formula	symmetry	case	functional	remark	isotropic ²⁹Si hyperfine coupling a [MHz]	axial ²⁹Si hyperfine coupling b (A∥ = a + 2b) [MHz]
diamond cubic Si	Fd-3m, cubic	C in an interstitial position (C_i), charge +1, spin 1/2, about C2v symmetry, nucleus: Si with 1 C at 1.85 Å and 3 Si at 2.34 to 2.45 Å, 1.85 Å from the atom with the most spin, mean of 2 alike	r²SCAN on HSE06 geometries	the isotropic part lacks core polarization	28.7	0.59